orthorhombic Al6Hf2Ta3 (Cmmm); PET-OMAD-S (machine-learned potential); compression modulus 137 GPa
monoclinic Cd2MgPb3Sc6 (C2/m); r2SCAN; compression modulus 67 GPa
V7Ni (I4/mmm); PBEsol; compression modulus 205 GPa
rhombohedral CrF6Tl (R-3), on the lattice of MoTlF6; r2SCAN (remark: doubtful); compression modulus 38 GPa
cubic CuO3Y (Pm-3m); r2SCAN; compression modulus 205 GPa
orthorhombic Co2FeRu5 (Cmmm); SevenNet-0 (machine-learned potential) (remark: not the ground state; doubtful: it relaxed to a cell whose proportions differ from the given one's by over 8%); compression modulus 264 GPa
cubic Ga2STi6 (Fm-3m); MACE-MPA-0 (machine-learned potential); compression modulus 115 GPa
tetragonal GaInTi2 (P4/mmm); PBEsol; compression modulus 117 GPa
Nb4Au (Fmmm); PET-OMAD-S (machine-learned potential); compression modulus 161 GPa
rhombohedral RhS2Tl (R3m); PBEsol; compression modulus 70 GPa
cubic B6La (Pm-3m); PBEsol; compression modulus 181 GPa; vs observed: bulk modulus 164 GPa (CaB6 type)
orthorhombic CoCu3 (Cmmm); r2SCAN; compression modulus 164 GPa
tetragonal Al2FePt (P4/mmm); r2SCAN; compression modulus 204 GPa
tetragonal AlFe4Hf5 (P4/mmm); PBEsol; compression modulus 162 GPa
In3Ga5C6 (Pm); PET-MAD-S 1.6 (machine-learned potential); compression modulus 109 GPa
cubic InLi2Pr (Fm-3m); SevenNet-l3i5 (machine-learned potential); compression modulus 43 GPa
orthorhombic Mo5Ti (Cmmm); HSE06; compression modulus 259 GPa
tetragonal CoMoPt2 (P4/mmm); MACE-MPA-0 (machine-learned potential); compression modulus 258 GPa
rhombohedral Bi2S4Sr3Te2 (R-3m); r²SCAN+D3(BJ); compression modulus 38 GPa
triclinic GaS2 (P-1); BEEF-vdW; compression modulus 17 GPa
orthorhombic BaGa2GeZn (F222), F222 order; PET-OMat-S (machine-learned potential); compression modulus 46 GPa
tetragonal Al4AsGaP4 (I-4); MACE-MPA-0 (machine-learned potential); compression modulus 92 GPa
cubic BaBiCdNa (F-43m); MACE-MPA-0 (machine-learned potential); compression modulus 21 GPa
tetragonal Al2CuTi (P4/mmm); MACE-MPA-0 (machine-learned potential) (remark: doubtful: it relaxed to a cell whose proportions differ from the given one's by over 8%); compression modulus 127 GPa
tetragonal Cu2LaO4 (I41/a); MACE-MPA-0 (machine-learned potential); compression modulus 136 GPa
Al7N3Sb2As2 (P1); SevenNet-l3i5 (machine-learned potential); compression modulus 86 GPa
orthorhombic AuNi2Sn (Amm2); SevenNet-0 (machine-learned potential) (remark: doubtful: it relaxed to a cell whose proportions differ from the given one's by over 8%); compression modulus 118 GPa
monoclinic IrNi3Ru4 (P2/m); PBEsol; compression modulus 302 GPa
trigonal Al2LaO6Y (P-3m1); MACE-MPA-0 (machine-learned potential); compression modulus 148 GPa
monoclinic Ag2Au3MgSr (C2); MACE-MPA-0 (machine-learned potential); compression modulus 69 GPa
cubic Laves phase Co2Ti; PBEsol; compression modulus 230 GPa
rhombohedral AuO2Sc (R-3m), on the lattice of AgScO2; PBEsol+U; compression modulus 148 GPa